| Formula | Space group | Case | Method | Result |
|---|---|---|---|---|
| NbWAlC | P-3m1 | Hg substituting for Al, 1 in 8 | DFT-r2SCAN | mean density of states in a window of roughly ±0.4 eV centred on E_F 0.394 states/eV per atom |
| PtIn2 | Fm-3m, No. 225 | Ga substitutional on In (GaIn), doped with 2.5% gallium | optB88-vdW | mean density of states in a window of roughly ±0.4 eV centred on E_F 0.394 states/eV per atom |
| CeC3O6H3 | R3m, No. 160 | - | DFT-r2SCAN | mean density of states in a window of roughly ±0.4 eV centred on E_F 0.066 states/eV per atom; spin polarization ratio near the Fermi energy 100 %; max. atomic spin moment m_s 0.956 μB |
| MoCuAl10 | P-1, No. 2 | neutral Cu on the Al site (CuAl) (next to 10 Al, 1 Cu and 1 Mo), supercell size: 36 atoms | DFT-PBEsol | mean density of states in a window of roughly ±0.4 eV centred on E_F 0.471 states/eV per atom |
| Ru5NiAl6 | P4/mmm, No. 123 | Au substitutional on Ru (AuRu) (site 2 of 3), 1-in-20 replacement | DFT-r2SCAN | mean density of states in a window of roughly ±0.4 eV centred on E_F 0.557 states/eV per atom |
| Zr6VSb2 | P31m, No. 157 | neutral vacancy on the Zr sublattice (v_{Zr}) (11-fold site), supercell size: 27 atoms | DFT (LDA) | mean density of states in a window of roughly ±0.4 eV centred on E_F 0.979 states/eV per atom |
| YCoRuGe2 | I-4m2 | As substituting for Ge, 10% As | DFT-HSE06 | mean density of states in a window of roughly ±0.4 eV centred on E_F 0.294 states/eV per atom |
| MgHfPd2 | Fm-3m, No. 225 | Mn substitutional on Hf (MnHf), 1-in-8 replacement | DFT-PBEsol | mean density of states in a window of roughly ±0.4 eV centred on E_F 0.585 states/eV per atom; spin polarization ratio near the Fermi energy -3.23 %; net magnetic moment of the simulation cell (spin only) 3.983 μB; max. atomic spin moment m_s 3.990 μB |
| HfZr3 | Pmm2, No. 25 | neutral interstitial C atom (C_{i}), supercell size: 32 atoms | DFT-PBEsol | mean density of states in a window of roughly ±0.4 eV centred on E_F 1.010 states/eV per atom |
| ScNi2Cu4 | I4/mmm, No. 139 | Lu substitutional on Sc (LuSc), 1-in-4 replacement | WC | mean density of states in a window of roughly ±0.4 eV centred on E_F 0.665 states/eV per atom |
| Sn4S5SeTe2 | Pm, No. 6 | O substitutional on S (OS) (site 3 of 5), 1-in-10 replacement | rVV10 | mean density of states in a window of roughly ±0.4 eV centred on E_F 0.365 states/eV per atom |
| Ti2InN | P63/mmc | Ag substituting for Ti, 1 in 16 | DFT-r2SCAN | mean density of states in a window of roughly ±0.4 eV centred on E_F 0.480 states/eV per atom |